Computed values

Within r2SCAN, Fe3GaZn2 [P6/mmm] (remark: not the ground state) is found to have a formation energy of 0.16 eV/atom.